Calculated properties

Within r²SCAN, the Cu-In-Sn compound CuInSn (No. 12) is found to have an In NQCC (absolute value) of 167 MHz, an In NQR frequency ν_NQR (highest line) of 27.8 MHz, a Sn-site Vzz of -10.1 ×10²¹ V/m² and an asymmetry parameter η of the Sn EFG tensor of 0.31.

Ba5Ru2O9Cl2 (P63/mmc) was studied in r²SCAN, where its Cl NQCC (absolute value) equals 0.786 MHz and its Cl NQR frequency ν_NQR (highest line) equals 0.393 MHz.

Within r²SCAN, the Ba-Ag-In-Ga compound Ba₂Ag₃In₄Ga (No. 115) is found to have a Ga NQCC (absolute value) of 14.9 MHz and a Ga NQR frequency ν_NQR (highest line) of 7.44 MHz.

Within r²SCAN, MnNi2Ge3 (Cmmm) is found to have a Ni NQCC (absolute value) of 9.40 MHz and a Ni NQR frequency ν_NQR (highest line) of 4.96 MHz.

the cesium copper manganese bromide Cs₂CuMnBr₆ (No. 129) was studied in r2SCAN+U+rVV10, where its Mn NQCC (absolute value) equals 45.8 MHz and its Mn NQR frequency ν_NQR (highest line) equals 13.7 MHz.

Within r²SCAN, LaCu2Zn3 (P6/mmm) is found to have a Cu NQCC (absolute value) of 16.0 MHz, a Cu NQR frequency ν_NQR (highest line) of 8.01 MHz, a Zn-site Vzz of -3.35 ×10²¹ V/m², an asymmetry parameter η of the Zn EFG tensor of 0.38, a Zn NQCC (absolute value) of 9.87 MHz and a Zn NQR frequency ν_NQR (highest line) of 2.88 MHz.

Mg3Hf2Zr2 (Cmmm) was studied in r²SCAN, where its Zr NQCC (absolute value) equals 8.90 MHz and its Zr NQR frequency ν_NQR (highest line) equals 2.37 MHz.

Within r²SCAN, the titanium molybdenum germanide TiMoGe₄ (No. 12) is found to have a Mo NQCC (absolute value) of 1.03 MHz and a Mo NQR frequency ν_NQR (highest line) of 0.304 MHz.

the Ca-Pt-Cu compound Ca₂Pt₂Cu (No. 71) was studied in r²SCAN, where its Cu NQCC (absolute value) equals 30.4 MHz and its Cu NQR frequency ν_NQR (highest line) equals 16.0 MHz.

Within r²SCAN, the titanium cobalt nitride Ti₄CoN₂ (No. 63) is found to have a N NQCC (absolute value) of 0.067 MHz and a N NQR frequency ν_NQR (highest line) of 0.059 MHz.

Within r²SCAN, ordered TaW₂.₅Mo₀.₅ (No. 55) is found to have a Mo NQCC (absolute value) of 0.987 MHz and a Mo NQR frequency ν_NQR (highest line) of 0.273 MHz.

Within r2SCAN+rVV10, Cs4Rb2SbAs (P-6m2) is found to have an As NQCC (absolute value) of 6.73 MHz and an As NQR frequency ν_NQR (highest line) of 3.37 MHz.

Within r²SCAN, Ni₇AlSb₂P₂ (No. 139) is found to have a Sb NQCC (absolute value) of 66.1 MHz, a Sb NQR frequency ν_NQR (highest line) of 19.8 MHz, a P-site Vzz of -2.55 ×10²¹ V/m² and an asymmetry parameter η of the P EFG tensor of 0.00.

the Sc-Ru-Ga compound ScRuGa₃ (No. 221) was studied in r²SCAN, where its Ru NQCC (absolute value) equals 19.0 MHz and its Ru NQR frequency ν_NQR (highest line) equals 5.69 MHz.

Within r²SCAN, Ta2Ni2Ru (P4/mbm) is found to have a Ni NQCC (absolute value) of 33.1 MHz, a Ni NQR frequency ν_NQR (highest line) of 17.1 MHz, a Ru-site Vzz of 4.95 ×10²¹ V/m², an asymmetry parameter η of the Ru EFG tensor of 0.00, a Ru NQCC (absolute value) of 55.0 MHz and a Ru NQR frequency ν_NQR (highest line) of 16.5 MHz.

Within r2SCAN+rVV10, NaLiCa2Cl6 (R3) is found to have a Li NQCC (absolute value) of 0.0086 MHz and a Li NQR frequency ν_NQR (highest line) of 0.0043 MHz.